Simulation summary

C7H9Cl4Hg2NO in No. 2, (0 1 0)-oriented surface, H (out of CNH2) termination above H, C (out of 3 C), half a layer of C, H, H, CH, half a layer of C, 2 C (out of 3 C), H, CNH (out of CNH2) and O, from the bulk band edges | r²SCAN+rVV10 | IP: 5.31 eV
AlZn2AgTe4 in No. 121, Si at the Al position (Si_Al) | r²SCAN+rVV10 with HSE06 band edges (remark: further charges may be stable) | zero-phonon line (ZPL) for hole capture at q = -1: 1.51 eV | reorganization energy for hole capture by the q = -1 defect: 0.93 eV | PL peak position for radiative hole capture by the -1 charge state: 0.57 eV | emission FWHM at 300 K for hole capture in charge state -1: 0.52 eV
Zn5ScCa4 in No. 123, (0 0 1)-oriented surface, Ca termination above Zn, Ca, Zn, Ca and Zn | r2SCAN | work function φ: 3.10 eV
zinc-blende GaP, N at the P position neighboring Te at the P position (N_P–Te_P) | HSE06 (remark: the host may rearrange around N_P–Te_P(-1)) | (1+/1-) charge transition level above the VBM: 1.90 eV | (1+/1-) charge transition level below the CBM: 0.34 eV